tetragonal Ce₂CdO₂Se₂ in P4₂/nmc, tetragonal, 300 K | r2SCAN | frequency below which heat is carried in 100 nm grains (50%) 67 cm-1 | frequency below which heat is carried in 100 nm grains (90%) 346 cm-1
cubic CoIn₂O₄ in Fd3̄m, cubic, 600 K | r²SCAN+U | frequency below which heat is carried in 100 nm grains (50%) 75 cm-1 | frequency below which heat is carried in 100 nm grains (90%) 174 cm-1
orthorhombic BaSrSiO₄ in P2₁2₁2₁, orthorhombic, 600 K | r2SCAN | frequency below which heat is carried in 100 nm grains (50%) 55 cm-1 | frequency below which heat is carried in 100 nm grains (90%) 249 cm-1
rhombohedral CoGe(BO₃)₂ in R3̄, rhombohedral, 600 K | r²SCAN+U | frequency below which heat is carried in 100 nm grains (50%) 131 cm-1 | frequency below which heat is carried in 100 nm grains (90%) 331 cm-1
NbS3-I in P-1, at 600 K | r²SCAN+rVV10 | frequency below which heat is carried in 100 nm grains (50%) 80 cm-1 | frequency below which heat is carried in 100 nm grains (90%) 153 cm-1
monoclinic LaAgTe₂ in P2₁/c, monoclinic, 300 K | r²SCAN+rVV10 | frequency below which heat is carried in 100 nm grains (50%) 29 cm-1 | frequency below which heat is carried in 100 nm grains (90%) 96 cm-1
3R-AgRhO₂, 600 K | r2SCAN | frequency below which heat is carried in 100 nm grains (50%) 154 cm-1 | frequency below which heat is carried in 100 nm grains (90%) 271 cm-1
tetragonal Nb₂NiRuSn₂ in I4̄2d, tetragonal, 600 K | r2SCAN | frequency below which heat is carried in 100 nm grains (50%) 80 cm-1 | frequency below which heat is carried in 100 nm grains (90%) 175 cm-1
monoclinic YBi₂InO₆ in P2₁/c, monoclinic, 600 K | r2SCAN | frequency below which heat is carried in 100 nm grains (50%) 61 cm-1 | frequency below which heat is carried in 100 nm grains (90%) 204 cm-1
trigonal Li₃GdP₂ in P3̄m1, trigonal, 300 K | r2SCAN | frequency below which heat is carried in 100 nm grains (50%) 72 cm-1 | frequency below which heat is carried in 100 nm grains (90%) 230 cm-1
cubic MgCr₅Se₈ in F4̄3m, cubic, 300 K | r2SCAN | frequency below which heat is carried in 100 nm grains (50%) 50 cm-1 | frequency below which heat is carried in 100 nm grains (90%) 129 cm-1
monoclinic ErMoO₄F in P2₁/c, monoclinic, 300 K | r2SCAN | frequency below which heat is carried in 100 nm grains (50%) 56 cm-1 | frequency below which heat is carried in 100 nm grains (90%) 338 cm-1